First-principles data

r2SCAN+rVV10 gives neutral V_In in In₃SeTe₂ (I4/mmm) (In-rich) a formation energy E_f of -0.02 eV.
r2SCAN+rVV10 gives a neutral Te vacancy in AgZnInTe3 (Cm) (Te-rich) a formation energy E_f of 1.78 eV.
r2SCAN meta-GGA gives neutral V_Cd in CdPtZr₆ (Pm3̄) (Cd-rich) a formation energy E_f of 3.17 eV.
DFT (PBEsol) gives neutral v_O in Li₆O₂₄SbV₅Zn₆ (P1) (O-rich) a formation energy E_f of 1.98 eV.
r2SCAN meta-GGA gives neutral V_Cu in CuGaO₃SSr₂ (P4/nmm) (Cu-rich) a formation energy E_f of 0.13 eV.
r2SCAN+rVV10 gives a neutral O vacancy in KBaPdTaO6 (R3m) (O-rich) a formation energy E_f of 2.17 eV.
r2SCAN+rVV10 gives neutral V_Ni in NiPrSb (F4̄3m) (Ni-rich) a formation energy E_f of -0.22 eV.
r2SCAN+rVV10 predicts that neutral V_Bi in BiCsNaS₂ (Pc) (Bi-rich) has a formation energy E_f of 0.73 eV.
r2SCAN+rVV10 gives a neutral Se vacancy in NaCa3ZnAsSe3 (P4/nmm) (Se-rich) a formation energy E_f of 4.98 eV.
r2SCAN+rVV10 gives neutral V_S in Bi₂Ca₆S₉ (P3̄1m) (S-rich) a formation energy E_f of 3.02 eV.
r2SCAN+U predicts that neutral V_O in O₄₉Ta₂Ti₂₂ (Pm) (O-rich) has a formation energy E_f of 0.90 eV.
r2SCAN meta-GGA predicts that neutral V_Se in NaScSe₂ (R3̄m) (Se-rich) has a formation energy E_f of 4.56 eV.